Calculated properties

compound & space group & case & method & largest spin moment on one atom [μB] \\
\hline
F3LiV & R-3, No. 148 & -1.5% biaxial strain in the (0001) plane & WC & 2.164 \\